Calculated properties

adlayer of Cp on Al/Cu-terminated η2-CuAl(001) (axes b < c < a), slab cell with a surface area of 1.48 nm²
functional: RPBE//rev-vdW-DF2
remark: not checked against measurements
mean formation energy per adsorbate (0.7 per nm², against CH4(g) and H2(g)): 6.17 eV
mean formation energy per adsorbate (1.4 per nm², against CH4(g) and H2(g)): 6.23 eV
mean formation energy per adsorbate (2.0 per nm², against CH4(g) and H2(g)): 6.30 eV
mean formation energy per adsorbate (2.7 per nm², against CH4(g) and H2(g)): 6.36 eV
mean formation energy per adsorbate (3.4 per nm², against CH4(g) and H2(g)): 6.64 eV
mean formation energy per adsorbate (4.1 per nm², against CH4(g) and H2(g)): 6.87 eV

layer of atomically adsorbed O on θ-CuAl2(101) terminated by both Al and Cu, slab cell with a surface area of 1.41 nm²
functional: rev-vdW-DF2
remark: not checked against measurements; the surface itself rearranges; may be far too high, as forms that rebuild the surface were set aside; the thin slab's top layer has slid
mean formation energy per adsorbate (13.5 per nm², against O2(g)): -4.30 eV

adlayer of EtCp on Al-terminated NiAl(100), slab cell with a surface area of 1.49 nm²
functional: rev-vdW-DF2
remark: not checked against measurements
mean formation energy per adsorbate (0.7 per nm², against CH4(g) and H2(g)): 4.66 eV
mean formation energy per adsorbate (1.3 per nm², against CH4(g) and H2(g)): 4.68 eV
mean formation energy per adsorbate (2.0 per nm², against CH4(g) and H2(g)): 4.73 eV
mean formation energy per adsorbate (2.7 per nm², against CH4(g) and H2(g)): 4.87 eV
mean formation energy per adsorbate (3.3 per nm², against CH4(g) and H2(g)): 5.43 eV
mean formation energy per adsorbate (4.0 per nm², against CH4(g) and H2(g)): 5.80 eV

F* on Al-terminated D023-ZrAl3(110), slab cell with a surface area of 1.47 nm²
functional: RPBE//rev-vdW-DF2
remark: not checked against measurements; lies above a mixture of thinner and denser layers in rev-vdW-DF2
mean formation energy per adsorbate (4.1 per nm², against F2(g)): -4.14 eV
mean formation energy per adsorbate (6.1 per nm², against F2(g)): -4.09 eV